## monoclinic W2OF8 (#12)
HSE06 results
theoretical minimum direct energy gap: 1.166 eV

## orthorhombic aluminium niobate (#30)
r2SCAN+D3(BJ)-ATM results
volume per atom: 10.0 Å³/atom